{"formula": "(100)-oriented FrCuO₂ surface", "sg": "Cmcm, no. 63", "case": "slab thickness = 5.5 Å", "xc": "r2SCAN", "electron affinity [eV]": 1.72}